Computed values

Within vdW-DF-cx, Ta12Os3Ir in I4/mmm is found to have a calculated VBM–CBM gap of 0.00 eV.

Ca2Ga2O5 in Ima2 (ε_[010] = +2.4%, uniaxial) was studied in DFT-HSE06, where its calculated VBM–CBM gap equals 3.79 eV.

K2MgZrSe3S in C2/m (C2/m site ordering, fraction of unlike pairs = 50%) was studied in DFT-PBEsol, where its calculated VBM–CBM gap equals 0.78 eV.

Within DFT (LDA), HfNiGeSi in P4/nmm is found to have a calculated VBM–CBM gap of 0.00 eV.

Within SCAN+rVV10, InGa3P2As2 in P3m1 is found to have a calculated VBM–CBM gap of 0.85 eV.

ZnLuAlTe4 in I-4 was studied in DFT-r2SCAN, where its calculated VBM–CBM gap equals 2.05 eV.

YAuO2 in P63/mmc (biaxially strained by +1% in the (0001) plane, cell otherwise fixed) was studied in GLLB-SC, where its calculated VBM–CBM gap equals 4.82 eV.

In the lab, Nb (Im-3m) shows a band gap of 0 eV (a metal, no gap). Nb was studied in HISS+SOC, where its calculated VBM–CBM gap equals 0.00 eV.

Within PBEsol+DMFT, Cr3Al4In4 in Cm (remark: not the ground state) is found to have a calculated VBM–CBM gap of 0.00 eV.

TaNbO4 in R3m was studied in r²SCAN+D3(BJ), where its calculated VBM–CBM gap equals 0.00 eV.

Within AM05, AuAlTi2O6 in P4/mmm is found to have a calculated VBM–CBM gap of 0.00 eV.

Hf3Ni4 in I4/mmm (on the lattice of Ti3Ni4) was studied in DFT-HSE06, where its calculated VBM–CBM gap equals 0.00 eV.

Within rVV10, Hf2SnV2S10 in P-3m1 (in the unit cell of Hf2SnV2Se10) is found to have a calculated VBM–CBM gap of 0.00 eV.

Within DFT-PBEsol, Zr3GeP in P-1 is found to have a calculated VBM–CBM gap of 0.00 eV.

MgTiPt6 in P4/mmm was studied in DFT-r2SCAN, where its calculated VBM–CBM gap equals 0.00 eV.

Within DFT-HSE06, Cd3HgZn4S8 in R3m is found to have a calculated VBM–CBM gap of 1.80 eV.